First-principles data

Mg$_2$Ho$_3$N$_4$ (R$\bar{3}$m), element: Mg by DFT (r2SCAN) -> average screening-induced shift of the magnesium 2p3/2 level 0.98 eV
Ho2MgSi2 (P4/mbm), element: Mg by DFT (r2SCAN) -> average screening-induced shift of the magnesium 2p3/2 level 0.34 eV